Simulation summary

crystal  space group  case  measured  method  remark  result
SnS$_{2}$  R$\bar{3}$m  -  SnS2 (berndtite, P-3m1): band gap 2.1 eV  HSE06+D3  -  calculated band gap 2.2 eV
Ta$_{6}$WPd  I4/mmm  -  -  HSE  -  calculated band gap 0.0 eV
ordered GaTa$_{0.5}$Nb$_{0.5}$O$_{4}$  Cmmm  at 6 GPa  -  GGA-PBEsol  -  shear modulus (Hill average) 97.33 GPa; Young's modulus (Hill average) 257.0 GPa; Poisson's ratio (Hill average) 0.320; longitudinal speed of sound in a polycrystal 7.219 km/s; transverse speed of sound in a polycrystal 3.713 km/s
Sr$_{3}$NiN$_{2}$O  P4/mmm  +0.75% biaxial strain in the (001) plane  -  GGA-PBEsol  -  volume 18 Å³ per atom
C13H10N4Te5  C2  +0.75% biaxial strain in the (010) plane  -  RS-DDH  -  calculated band gap 2.5 eV
ordered Sr$_{2}$Au$_{3}$Al$_{0.5}$Ga$_{0.5}$  Fmm2  -  -  HISS  -  density of states within about 0.4 eV of the Fermi level 0.448 states/eV per atom
Zr6CrSb2  P-62m  -1.5% uniaxial strain along [1-100]  -  r²SCAN  -  lattice constant a 7.717 Å; lattice constant c 3.706 Å; density 7.238 g/cm³; mean distance to the nearest neighbour 2.830 Å; shortest distance from Cr to its first shell of neighbours 2.591 Å; longest distance from Cr to its first shell of neighbours 2.645 Å
CrZr$_{2}$NbN$_{4}$  I$\bar{4}$m2  -  -  PET-OMat-S (machine-learned potential)  -  bulk modulus 264 GPa
C6H6I2N2O  P-1  -  -  HSE06+D3  -  calculated smallest direct gap 3.189 eV
thortveitite-type Sc$_{2}$Ge$_{2}$O$_{7}$  -  -  -  LAK  doubtful  mean electron effective mass 0.52 electron masses
In$_{2}$Sc$_{3}$Ga$_{2}$N$_{7}$  I4mm  -  -  HSE  -  calculated band gap 1.3 eV
MgSn$_{3}$O$_{4}$  P4mm  at 0.5 GPa  -  r2SCAN+D3(BJ)  -  mean electron effective mass 0.44 electron masses
Ti5Cu6Al  Immm  -  -  r²SCAN  -  net magnetic moment 0.4 μB per atom
BaCuPSe$_{4}$  I$\bar{4}$  -  -  r²SCAN  -  hole mass (harmonic mean over directions) 0.846 m_e; shear modulus (Hill average) 10.26 GPa; Young's modulus (Hill average) 27.54 GPa; elastic constant C11 53.95 GPa; elastic constant C12 23.03 GPa
PbCdSTe  R3m  -  -  GGA-PBEsol  without LO-TO splitting  highest zone-center phonon frequency 241 cm⁻¹
C12H20CoN2O12  C2/m  at 1.5 GPa  -  vdW-DF-C09  -  net magnetic moment 0.1 μB per atom
PdNi2In  P4/mmm  -1% biaxial strain in the (001) plane  -  CHGNet 0.3.0 (machine-learned potential)  -  energy relative to the unstrained cell 0.830 meV/atom; mean in-plane stress, positive in tension -0.933 GPa
Ta3ReS6Se2  #44  biaxial ε∥ = +3%, (010) plane  -  r2SCAN+D3(BJ)  -  volume 20 Å³ per atom
Pt$_{3}$Cu$_{2}$  R$\bar{3}$m  at 20 GPa  -  r²SCAN  -  volume 13 Å³ per atom
ordered Sn$_{0.5}$Si$_{0.5}$O$_{2}$  F$\bar{4}$3m  -  -  GGA-PBEsol  doubtful  hole mass (harmonic mean over directions) 2.671 m_e
Y4S3O4  Amm2  -  -  GGA-PBEsol  -  volume 16 Å³ per atom
Pt5Cu3  P4/mmm  -  -  EAM (force field)  -  bulk modulus 215 GPa
TiPtTe$_{4}$  P2/m  at 1.5 GPa  -  r2SCAN+D3(BJ)  -  lattice constant a 5.884 Å; lattice constant b 3.921 Å; lattice constant c 6.719 Å; density 8.070 g/cm³; mean distance to the nearest neighbour 2.710 Å; shortest distance from Pt to its first shell of neighbours 2.683 Å
Pt4ZnO8  R-3m  -  -  WC  doubtful: it includes the strain energy of another functional's geometry  formation energy -0.5 eV per atom
RuRh$_{2}$Al$_{3}$  P4/mmm  -  -  HSE  -  density of states within about 0.2 eV of the Fermi level 0.178 states/eV per atom
Hg$_{5}$Al$_{2}$  C2/c  -  -  AM05  -  density of states within about 0.4 eV of the Fermi level 0.339 states/eV per atom
ZrSeTe  P$\bar{1}$  -  -  rev-vdW-DF2  -  formation energy -1.1 eV per atom
Ta$_{2}$Nb$_{2}$VN$_{5}$  P$\bar{6}$m2  +1.5% biaxial strain in the (0001) plane  -  r²SCAN  -  lattice constant a 2.959 Å; lattice constant c 14.10 Å; density 10.38 g/cm³; mean distance to the nearest neighbour 2.207 Å; shortest distance from V to its first shell of neighbours 2.154 Å; longest distance from V to its first shell of neighbours 2.154 Å
ordered Ca$_{2}$Ir$_{2}$GaSi$_{0.5}$Ge$_{0.5}$  I4mm  -  -  PET-OMat-S (machine-learned potential)  -  volume 21 Å³ per atom
Mn$_{2}$B$_{2}$Ge  Cmmm  -  -  GGA-PBEsol  -  formation energy -0.2 eV per atom
Pb$_{4}$Si$_{7}$C  Pm  -  -  PET-OMAD-S (machine-learned potential)  -  volume 23 Å³ per atom
stillwellite-type SrBPO$_{5}$  -  -  -  HSE06+BSE  -  reflectance at 589 nm 6.987 %; refractive index at 589 nm 1.719